Calculated properties

At the HSE06 ΔSCF on r2SCAN geometries level, an In atom (neighbours O at 2.08, 2.12, 2.14, 2.15 and 2.22 Å; nearest metal Zn at 3.27 Å; 2.44 Å from the defect) at an O vacancy (charge +2; the missing O was bonded to 3 In; nearest metals In at 2.4 Å, In at 2.5 Å, In at 3.0 Å, Zn at 3.1 Å and In at 3.2 Å) in amorphous 3:1:1 indium-gallium-zinc oxide (remark: not checked against measurements; a learned potential made the glass; without the cell's charged background, about 0.2 eV higher per unit of positive charge) shows an In 3d core-level shift (CLS) from the mean In binding energy in the pristine film of 0.40 eV.
According to r2SCAN ΔSCF on HSE06 geometries, an In atom (bonded to 5 O at 2.06 to 2.19 Å; 2.3 Å from the defect's centre; 2.1 Å into the amorphous InGaZn4O7 from the interface) at an O vacancy (charge 0; 1.4 Å into the amorphous InGaZn4O7 from the interface) in a stack of bilayer of a-Al2O3 on top of a-InGaZn4O7 (remark: atoms' shifts narrowly missed their lab check; one small model of the interface) has an In 3d chemical shift from the average binding energy in the bulk-like region of the amorphous InGaZn4O7 in the absence of the defect of -0.19 eV.
At the r2SCAN ΔSCF level, an In atom (with a share of the trapped electrons; neighbours O at 2.10, 2.13 and 2.21 Å; nearest metal Zn at 3.01 Å; 2.43 Å from the defect) at interstitial H (charge -1; as a hydroxyl; nearest metals In at 2.4 Å, In at 2.7 Å, In at 2.8 Å, In at 2.8 Å and Zn at 3.2 Å) in amorphous In-Zn oxide (In:Zn = 5:1) (remark: not checked against measurements; a learned potential made the glass; it may ionize in a larger cell; metals trap two of the electrons, and in HSE06 such forms are almost never as stable as charge +1; includes a lasting rearrangement of the glass; without the cell's charged background, about 0.2 eV higher per unit of positive charge) shows an In 3d core-level shift (CLS) from the mean In binding energy in the pristine film of -0.23 eV.
At the r2SCAN ΔSCF level, an In atom (neighbours O at 1.99, 2.03, 2.07 and 2.22 Å; nearest metal Ga at 3.00 Å; 2.51 Å from the defect) at an O vacancy (charge +2; the missing O was bonded to 3 In; nearest metals In at 2.2 Å, In at 2.3 Å, In at 2.5 Å, In at 3.4 Å and In at 3.4 Å) in amorphous In-Ga oxide (In:Ga = 2:1) (remark: not checked against measurements; a learned potential made the glass; without the cell's charged background, about 0.2 eV higher per unit of positive charge) shows an In 3d core-level shift (CLS) from the mean In binding energy in the pristine film of 0.72 eV.